Task: estimate the PBEsol result for orthorhombic Sc2NiIn2Sn4 [Cmmm, orthorhombic].
Answer: average DOS within approximately ±0.2 eV of the Fermi level 0.535 states/eV per atom, Hill shear modulus 38.59 GPa, isotropic Young's modulus in the Voigt–Reuss–Hill (VRH) scheme 98.94 GPa, Poisson's ratio from the Hill-averaged bulk and shear moduli 0.282, polycrystalline longitudinal sound velocity 4.174 km/s and aggregate shear-wave velocity V_S 2.300 km/s

Q: What does PBEsol give for the (010) surface of Co2PtNi4 [Imm2] (7.0 Å film)?
A: The calculated VBM–CBM gap is 0.00 eV.